Ni3S2 (space group R32) was studied in r²SCAN, where its density equals 6.074 g/cm³, its mean distance to the nearest neighbour equals 2.237 Å, its lattice constant a equals 5.677 Å, its lattice constant c equals 7.059 Å and its mean distance from the Ni site to its 8 nearest neighbours equals 2.370 Å. As measured, it has a density of 5.82 g/cm³ (heazlewoodite, measured specific gravity, natural mineral) and a = 5.746, c = 7.134 Å (heazelwoodite, rhombohedral). SrH₄O₂BrCl (space group Cm) was studied in r²SCAN, where its lowest optical phonon at the zone centre (negative if imaginary) equals 26.33 cm⁻¹.